formula & space group & functional & remark & energy relative to the composition-weighted average of EuTiO$_3$ and BaTiO$_3$ in their I4/mcm forms [meV atom⁻¹] \\
\hline
BaEuTi$_2$O$_6$ & No. 121 & LDA & doubtful: the cell and its end members may not have kept one structure & 17.44 \\